K2CuAs [Cmcm]; PBEsol; electron effective mass: 0.27 m_e
ordered SnS0.5Se0.5 [Pmn2_1, orthorhombic], -1.5% (010) biaxial strain; LDA (remark: doubtful: the gap is so narrow that the bands may be inverted); electron effective mass: 0.22 m_e
BaPbZr2O6 [Pmm2, orthorhombic], (001) plane strained biaxially by +3%, remaining dimensions unchanged; PW91 (remark: doubtful); electron effective mass: 0.71 m_e
MgCd2HgSe4 [Pmm2, orthorhombic], uniaxial [010] strain of +3%, laterally clamped; GLLB-SC; electron effective mass: 0.11 m_e
monoclinic ZrO2, (001) plane strained biaxially by +3%, remaining dimensions unchanged; BLYP (remark: doubtful); electron effective mass: 1.67 m_e
MgNiO2 [R-3m, rhombohedral], -1.2% (0001) biaxial strain; PBEsol; electron effective mass: 1.81 m_e
ordered Hf0.5Zr0.5O2 [Pc, monoclinic], uniaxial [001] strain of +2.25%, laterally clamped; PBEsol; electron effective mass: 1.55 m_e
pyrite-type RuS2; PBEsol; electron effective mass: 0.33 m_e
Zn6SSe3Te2 [P3m1, trigonal]; GLLB-SC; electron effective mass: 0.11 m_e
HfSiO4 [Pmc2_1, orthorhombic]; optB86b-vdW; electron effective mass: 0.58 m_e
NaY2FeO6 [R-3, rhombohedral], under uniaxial strain of +3% in the [0001] direction; r2SCAN; electron effective mass: 2.01 m_e
CdHg2Zn2Te5 [Imm2, orthorhombic]; PBEsol (remark: doubtful: the gap is so narrow that the bands may be inverted); electron effective mass: 0.03 m_e